First-principles data

Task: estimate the transition-state theory on r2SCAN-D4//PBE0-D3(BJ) result for the gas-phase reaction ZrCp2Me2 + NH3 → ZrCpMe2(NH2) + CpH (remark: not checked against measurements; the barrier from the reactants' complex may be much higher).
Answer: base-10 logarithm of the per-molecule reaction rate in s⁻¹ at 200 °C and p(co-reactant) = 100 Pa -12.0, base-10 logarithm of the per-molecule reaction rate in s⁻¹ at 300 °C and p(co-reactant) = 100 Pa -9.4 and base-10 logarithm of the per-molecule reaction rate in s⁻¹ at 400 °C and p(co-reactant) = 100 Pa -7.6